Simulation summary

## Al2Ti (#65), chemical (antisite) disorder, long-range order parameter -0.01, where 1 is ordered and 0 random, begun with parallel moments
PBEsol results
remark: relaxed without spin
typical Ti–Ti NN distance: 2.79 Å
typical separation of Ti from its nearest Al neighbour: 2.75 Å
typical Al–Al NN distance: 2.77 Å